At the optB88-vdW level, Sn₂SSe (space group Pmn2₁) (1.5 GPa) shows a volume of 26.9 Å³/atom.
At the PBE+D3(BJ) level, MoSnTeO₈ (space group P3m1) shows a volume of 16.4 Å³/atom.
At the PET-OMat-S (machine-learned potential) level, Si₅C₃ (space group Cm) (-1.6% biaxial strain parallel to (001)) shows a volume of 12.5 Å³/atom.
According to PBEsol, lithium bismuthate (LiBiO₃) (space group R3c) (12 GPa) has a volume of 10.5 Å³/atom.
According to r2SCAN, Ag₇CuO₄ (space group R3̄m) has a volume of 17.1 Å³/atom.
According to PBE+D3, GaAlAsSb (space group Pmm2) has a volume of 26.5 Å³/atom.
At the PBEsol level, InAuZnO₄ (space group R3m) shows a volume of 12.9 Å³/atom.
According to r2SCAN, MoNb₂ZrN₄ (space group Cm) has a volume of 11.0 Å³/atom.